First-principles data

According to DD-RSH-CAM, Sc on Mg's site in MgZn3Se4 (P-43m) (an ordered alloy) has a dNN(Sc–Se) at q = +1 of 2.56 angstrom, an off-center displacement of Sc (charge state +1) of 0.01 angstrom, a dNN(Sc–Se) at q = 0 of 2.62 angstrom and an off-center displacement of Sc (charge state 0) of 0.01 angstrom.